Task: estimate the optB86b-vdW result for Mg5 Sb2 Te2 (R-3m).
Answer: net magnetic moment 0.00 μB/atom

Q: What does r²SCAN+rVV10 give for scandium(III) sulfide (I41/amd) (spin-paired calculation)?
A: The volume is 21.0 Å³/atom.